Computed values

## rhombohedral Hg3MgSe2Te2 in R3m
PET-OMat-S (machine-learned potential) results
remark: without LO-TO splitting
highest-frequency Γ mode without LO–TO splitting: 236 cm^-1

## orthorhombic CHN in Imm2
r²SCAN+D3(BJ) results
calculated lowest direct bandgap: 7.393 eV

## SrPbIn2Al2Te8 in P422
mBJ results
calculated E_gap: 1.30 eV

## monoclinic Ag8InSn2 in C2/m
PBEsol results
remark: without LO-TO splitting
highest-frequency Γ mode without LO–TO splitting: 145 cm^-1

## monoclinic Ga2Al6P6BiSb in Cm
r2SCAN results
a-axis length: 27.30 Å
lattice constant b: 3.984 Å
lattice parameter c: 6.902 Å
volumetric mass density: 3.740 g/cm³
mean nearest-neighbor separation: 2.408 Å
∠(a, c) of the conventional cell: 104.6 deg

## Be4CdTe5 in P3m1
r2SCAN results
hole effective mass (harmonic mean over directions): 0.453 mₑ

## tetragonal ZrFe4Al8 in I4/mmm, at p = 5 GPa
PBEsol results
K0: 166 GPa

## monoclinic C2H9N4O4As in Cc, at p = 1.5 GPa
r²SCAN+D3(BJ) results
a-axis length: 6.591 Å
volumetric mass density: 2.245 g/cm³
mean nearest-neighbor separation: 1.160 Å
smallest first-neighbour distance of nitrogen: 1.012 Å
largest N–ligand distance in the first coordination shell: 1.037 Å

## orthorhombic Ga5AlN6 in Pmm2
HSE06 results
calculated E_gap: 3.31 eV

## Pt5CuP in P4/mmm, +0.75% biaxial strain in the (001) plane
r2SCAN results
electronic density of states near the Fermi level (within about 0.2 eV): 0.751 states/eV per atom
ΔE vs. the undeformed cell: 1.767 meV/atom
mean biaxial stress (tension positive): 2.404 GPa

## tetragonal Bi2O2Se in I4/mmm, [001], [100] shear strain component = +0.75%
HISS+SOC results
calculated E_gap: 1.16 eV

## Sr2PdLiAs2 in P-6m2, +0.5% uniaxial strain along [010]
OFR2 results
electronic density of states near the Fermi level (within about 0.2 eV): 0.530 states/eV per atom

## tetragonal Cr7Ga in I4/mmm
r2SCAN results
remark: doubtful; without LO-TO splitting
highest-frequency Γ mode without LO–TO splitting: 298 cm^-1

## orthorhombic Y2FeC in Immm, (001) in-plane biaxial strain of +1%
PBEsol results
electronic density of states near the Fermi level (within about 0.2 eV): 0.821 states/eV per atom
Fermi velocity averaged over the Fermi surface: 2.830 10⁵ m/s
spin polarisation near the Fermi level: 6.20 %
maximum spin magnetic moment on a single atom: 0.933 μB
ΔE vs. the undeformed cell: 2.684 meV/atom
mean biaxial stress (tension positive): 2.113 GPa

## hexagonal Ni3AgInBi in P-6m2
PBEsol results
electronic density of states near the Fermi level (within about 0.2 eV): 0.552 states/eV per atom

## orthorhombic Cu2Au3Sb in Cmmm
HSE12s results
wavenumber of the lowest-lying optical phonon at the Brillouin zone centre (negative if imaginary): 30.34 cm^-1

## SrZrTeO6 in P312
r2SCAN results
volumetric mass density: 4.990 g/cm³
mean nearest-neighbor separation: 2.021 Å
a-axis length: 5.415 Å
lattice parameter c: 5.273 Å
avg. NN distance at the Zr site (6 neighbors): 2.106 Å

## Sc5GaN6 in C2/m, +2% biaxial strain in the (001) plane
HSE06 results
remark: doubtful
electron band mass: 0.32 mₑ

## orthorhombic ThTlCuSe3 in Cmcm
BEEF-vdW results
median optical transition energy E_med: 4.314 eV

## tetragonal LuLiSn2 in P4/nmm, keeping the LuZnSn2 lattice
HSE06 results
calculated E_gap: 0.00 eV

## RbMnS2 in I-4m2
PBEsol+DMFT results
remark: not the ground state
largest paramagnetic-state d-shell local moment at long times: 3.508 μB
maximum equal-time d-shell moment: 3.731 μB

## alpha-SnO in P4/nmm, -1.2% uniaxial strain along [110]
MVS results
electronic density of states near the Fermi level (within about 0.2 eV): 0.049 states/eV per atom

## NbRh2Co in P4/mmm
SevenNet-0 (machine-learned potential) results
volume: 14.1 Å³/atom

## KLiZn3O4 in Cm, +1% biaxial strain in the (001) plane
PBEsol results
volume: 12.4 Å³/atom